Simulation summary

Crystal	System	Functional	Remark	Result
(2×1)-O phase on Mo(110), with half a monolayer of O in threefold hollow sites	one impact of a neutral 50 eV Ar atom, incident at 55° from the normal, on a line that passes 1.28 Å from O 1.1 Å above the top and 1.56 Å from Mo at the top, slab at 0 K	r2SCAN molecular dynamics	not checked against measurements; one trajectory, not a mean	kinetic energy of the reflected Ar 24.72 eV; share of its energy that the reflected Ar keeps 49.4 %; exit angle of the reflected Ar (from the normal) 54 degrees; scattering angle of the reflected Ar (from its incident direction) 72 degrees
monolayer of WSe2	one impact of a neutral 25 eV Ar atom, incident along the normal, on a line that passes 1.12 Å from Se at the top and 1.16 Å from W 1.7 Å below the top, slab at 0 K	RPBE molecular dynamics	not checked against measurements; one trajectory, not a mean	kinetic energy of the reflected Ar 6.38 eV; share of its energy that the reflected Ar keeps 25.5 %